HSE06-D3(BJ)//r2SCAN+rVV10 gives the reaction O-[C3H9Si]* + HfCp2Cl2 → O-Hf(C5H5)2Cl* + [C3H9Si]Cl (HfCp2Cl2 = dichlorobis(cyclopentadienyl)hafnium) at a full inhibitor layer of (dimethylamino)trimethylsilane (bound by SiMe3(NMe2) + H* → SiC3H9* + C2H7N; 2.5 per nm²) on amorphous HfO2 with 6.7 OH per nm² (1.19 nm² cell) (remark: not checked against measurements; one patch of a glass that a learned potential made) a reaction energy from the separated reactants to the separated products of 0.12 eV.
DFT-PBEsol gives an Ir adatom on bare IrO2(110) (unreacted with the surface) (remark: the same calculation in r2SCAN+rVV10 missed its lab check; may include a change of the surface itself; the thin slab distorts) an energy released on adsorbing a free atom from vacuum (positive if exothermic) of 4.73 eV.
r2SCAN+rVV10 predicts that MoO2Cl2 adsorbed on Ge(100)-(2×1), with one OH and one H on each dimer, and every OH on the same side of the row (coverage 0.78 per nm², intact) has a net Bader charge of the adsorbate of -0.17 e and a vacuum energy level shift on adsorption of 0.48 eV.
DFT-HSE06 gives a substitutional Mn impurity at the Si site in α-silicon nitride in P31c (on the 6c site with 4 N neighbours at a mean 1.74 Å) (remark: this method missed its lab check on levels) a ZPL position for hole capture by a center of charge -2 of 3.31 eV, a lattice relaxation energy for hole capture by the -2 charge state of 0.86 eV, an average phonon energy for hole capture in charge state -2 of 95 meV, a Huang–Rhys factor (lower bound) for hole capture in the -2 charge state of 9.0, a classical energy barrier for hole capture by multiphonon emission at charge -2 of 1.75 eV and an emission peak energy for radiative hole capture in charge state -2 of 2.45 eV.
r2SCAN+rVV10//rev-vdW-DF2 gives Al(Me-amd)(CH3) adsorbed on Ru(10-11) (Me-amd: N,N'-dimethylacetamidinate) (remark: the same calculation in rev-vdW-DF2 missed its lab check) a ΔE_form (ref. Al(s), CH4(g), NH3(g), H2(g)) of 1.09 eV.
harmonic transition-state theory on RPBE//rev-vdW-DF2 gives IrH(CO)4* + O* -> IrH(CO)3* + CO2* on Ir (111) (remark: only an estimate, as no saddle converged; a reactant or product has no intact minimum) a log10 of the backward rate constant in site⁻¹ s⁻¹ at 300 °C and unit coverages of 0.7.
rev-vdW-DF2 gives Ni(acac)2 adsorbed on Al/Ni-terminated NiAl(110) precovered with 21.9 Ni per nm² (1.64 nm² cell, acac: acetylacetonate) (remark: the program warned about an electronic state) a d_min(Ni_ads-Ni_surf) of 2.73 Å, a d(C_ads–Ni_surf), shortest of 2.05 Å, a d(O_ads–Ni_surf), shortest of 1.97 Å, a maximum C-C bond length within the adsorbate of 1.51 Å, an adsorbate Ni–O bond length of 1.86 Å and a maximum C-O bond length within the adsorbate of 1.36 Å.
ωB97M-V//ωB97X-D3(BJ) gives the gas-phase dissociative ionization e⁻ + InEt → In + C2H5⁺ + 2 e⁻ (remark: not checked against measurements) a thermochemical reaction threshold ΔE(0 K) of 9.92 eV.
ωB97M-V//ωB97X-D3(BJ) gives gas-phase dissociative attachment (e + Ni(PF3)3 → PF3 + Ni(PF3)2⁻) (remark: not checked against measurements; the double hybrid and the other functionals disagree) a thermochemical reaction threshold ΔE(0 K) of 0.62 eV.
r2SCAN+rVV10 gives WOCl4/Si(100)-(2×1)-H (one H bonded to each dimer atom) (coverage 0.85 per nm², intact) (remark: the gap nearly closes, so it's sensitive to the cell and method) an adsorption-induced deformation energy of the surface of 0.04 eV, a molecular deformation energy on adsorption of 0.04 eV, an interaction energy of the deformed adsorbate and surface of -0.76 eV, a nonlocal correlation contribution to the adsorption energy (dispersion) of -0.41 eV, a ZPE change on adsorption of 0.01 eV and a harmonic wavenumber of the highest-frequency adsorbate mode of 1044 cm⁻¹.
r2SCAN-D4//PBE0-D3(BJ) gives the gas-phase reaction cyclo[CH(SiH3)CHCHCHCH] → CpH + SiH2 (remark: not checked against measurements) a ΔHr(T = 298 K) of 263.8 kJ/mol.
r2SCAN-D4//ωB97X-D3(BJ) gives NiPr2⁻ formation from SiH2(NiPr2) by gas-phase DEA with loss of neutral SiH2 (remark: not checked against measurements) a thermochemical reaction threshold ΔE(0 K) of 2.37 eV.
r2SCAN on r2SCAN+rVV10 geometries gives a surface Si atom (bonded to 3 Ge; 0.9 Å below the surface's top heavy atom) of bare Si0.5Ge0.5(100), with buckled dimers (p(2×2)) (remark: one random arrangement of the alloy) a Si Bader charge (ground state) of 0.24 e.
HSE06 (relaxed in HSE06) gives O-vacancy defect in an a-In-Zn-O film composition of In:Zn = 1:3 (atomic) (remark: a learned potential made the glass; not checked against measurements) a standard deviation over samples of the long-range migration barrier from the deepest site, charge +2 of 0.23 eV.
DFT-PBEsol gives the step running along the [1-11] direction on the (110) facet of tantalum in Im-3m (unreconstructed, one layer high, from the vicinal (6 5 -1) surface with terraces 14.7 Å wide) (remark: such dipoles came out smaller than the few measured ones) an electric dipole moment of one repeat length of step (positive for work function change ΔΦ < 0) of 0.345 D.
RPBE + defect scattering theory predicts that interstitial Al in Pt2Al3 in P-3m1 (remark: not checked against measurements) has a Δρ0,avg/c in the dilute limit of 4.70 μΩ cm per at.%.